First-principles data

B3LYP-D4/C-PCM with no outer waters gives Hf(HPO4)(H2O)6²⁺ (aq) (dodecahedral, singlet, ligand bound by 2 phosphoryl O, protonated at phosphoryl O; ligand, in any protonation state: phosphate) a shortest bond length from Hf to the ligand's phosphoryl O of 2.117 Å, a longest bond length from Hf to the ligand's phosphoryl O of 2.149 Å, a shortest Hf–O_w bond distance of 2.236 Å and a Hf–H2O bond length (max) of 2.283 Å.